Compound & Space group & Functional & Remark & Highest phonon wavenumber at q = 0 (without LO–TO splitting) [cm⁻¹] \\
\hline
Sc6InN7 & R-3m & MACE-MPA-0 (machine-learned potential) & without LO-TO splitting & 623 \\